First-principles data

Compound  Symmetry  Method  r2SCAN-calculated ε_inf
Fr2MgH4  C2/m  r2SCAN  3.06
Mg2TiO4  Imma  r2SCAN  3.56
Pb2HgO2F2  C2/m  r2SCAN  4.20
Na2TeO3  P21/c  r2SCAN  3.38
CaZn2N2  P-3m1  r2SCAN  7.01
Sr2HgAs2  Cmc21  r2SCAN  10.86
Ca(SCN)2  P-4m2  r2SCAN  3.33
Tl2MgF4  I4/mmm  r2SCAN  3.39
KSnSb  P63mc  r2SCAN  9.81
TlAlF4  C2/c  r2SCAN  2.69
Ba2ThSnO6  C2/m  r2SCAN  4.07
GaSbO4  Cmmm  r2SCAN  4.04